Calculated properties

| Crystal | System | Method | Remark | Bond dissociation enthalpy at 298 K [kJ/mol] |
|---|---|---|---|---|
| the gas-phase reaction CrCp2 → CrCp + Cp | - | CCSD(T)//PBE0-D3(BJ) | not checked against measurements; a ground state's spin is unsure; the program warned about an electronic state | 430.2 |
| the gas-phase reaction Co(MeCp)(cod) → Co(cod) + MeCp | cod: 1,5-cyclooctadiene | CCSD(T)//PBE0-D3(BJ) | not checked against measurements; the program warned about an electronic state | 433.7 |